DFT results

Zr2WN3 (space group Immm, no. 71) by r2SCAN-L -> computed VBM–CBM gap 0.00 eV
KLiPdCl6 (space group P312, no. 149), -2.4% equibiaxial strain in (11-20), other strain components zero by HSE06 -> computed VBM–CBM gap 2.67 eV
AuGaSe2 (space group P4_2/m, no. 84), biaxially strained by +1% in the (110) plane by PBEsol -> computed VBM–CBM gap 1.95 eV
MgGeP2 (space group P-4m2, no. 115), uniaxial [100] strain of -1.5%, laterally clamped by HSE06 -> computed VBM–CBM gap 0.96 eV [measured: unstrained MgGeP2 (sphalerite, F-43m): band gap = 2.0 eV]
La6As2SbBi2P (space group C2/m, no. 12) by PBEsol -> computed VBM–CBM gap 0.00 eV
Rb2PdS2 (space group Immm, no. 71) by HSE06 -> computed VBM–CBM gap 2.25 eV
Cs4Cu4TeSe3 (space group Cm, no. 8) by HSE06 -> computed VBM–CBM gap 2.72 eV
CdAc2O4 (space group I4/mmm, no. 139) by DD-RSH-CAM -> computed VBM–CBM gap 3.10 eV
LaCu (space group P63/mmc) by HSE06 -> computed VBM–CBM gap 0.00 eV
Mg6RuIn2 (space group P-62m, no. 189) by HSE06 -> computed VBM–CBM gap 0.00 eV
Na2Pd3Se4 (space group Fmmm, no. 69) by HSE06 -> computed VBM–CBM gap 0.99 eV
Bi2GeO5 (space group Cmc21) by rev-vdW-DF2 -> computed VBM–CBM gap 2.48 eV [measured: Bi2GeO5 (orthorhombic, Cmc21): optical gap = 3.35 eV (powder, nanostructure, from absorption edge near 370 nm, nanosheet microflowers, UV-vis diffuse reflectance)]
TiTaHfRu3 (space group P3m1) by PBEsol -> computed VBM–CBM gap 0.00 eV
Zr3Zn (space group Pm-3m, no. 221) by HSE06 -> computed VBM–CBM gap 0.00 eV
Ni6Ga4AlIn (space group I4/mmm, no. 139) by PBEsol+DMFT -> computed VBM–CBM gap 0.00 eV
NbOsAs (space group F-43m, no. 216), lattice parameters set to NbOsSb values by HSE06 -> computed VBM–CBM gap 0.69 eV
L12 ZrRh3 (space group Pm-3m, no. 221), +3.6% equibiaxial strain in (111), other strain components zero by HSE03 -> computed VBM–CBM gap 0.00 eV
Hf3Zn2Ga (space group P-3m1, no. 164) by HSE06 -> computed VBM–CBM gap 0.00 eV
Ca3AuN (space group Pm-3m, no. 221) by HSE12s -> computed VBM–CBM gap 0.00 eV
Sc3InN4 (space group I4/mmm) by r2SCANh -> computed VBM–CBM gap 1.57 eV
orthorhombic SnS (space group Pnma, no. 62), biaxially strained by +1.5% in the (001) plane by HISS -> computed VBM–CBM gap 1.69 eV [measured: unstrained SnS (orthorhombic, Pnma): band gap = 1.08 eV]
Zn3Ir (space group I4/mmm, no. 139) by HSEsol -> computed VBM–CBM gap 0.00 eV
Sr2Y (space group I4/mmm, no. 139), lattice parameters set to Sr2Ca values by PBEsol -> computed VBM–CBM gap 0.00 eV
Au4SnPbSb4 (space group C2/m, no. 12) by HSE06 -> computed VBM–CBM gap 0.00 eV
TiVC (space group Cm, no. 8) by HSE06 -> computed VBM–CBM gap 0.00 eV
HfPdAgSn (space group F-43m, no. 216) by PBEsol+DMFT -> computed VBM–CBM gap 0.00 eV
CaGeTe2 (space group C2/m) by PBEsol -> computed VBM–CBM gap 1.52 eV
YP5 (space group P2_1/m, no. 11), +1.6% [010] uniaxial strain by PBEsol -> computed VBM–CBM gap 0.00 eV
W2Nb (space group Cmcm, no. 63), biaxially strained by -2.4% in the (100) plane by HSE06 -> computed VBM–CBM gap 0.00 eV
MgHg3Te4 (space group P3m1, no. 156) by r2SCAN (remark: doubtful: the gap is so narrow that the bands may be crossed or inverted) -> computed VBM–CBM gap 0.09 eV
In3GaP3Sb (space group R3m, no. 160), +3% [1-100] uniaxial strain by r2SCAN -> computed VBM–CBM gap 0.23 eV
Sr2SnO2SeS (space group Cm, no. 8), biaxially strained by -0.5% in the (100) plane by PBEsol -> computed VBM–CBM gap 1.99 eV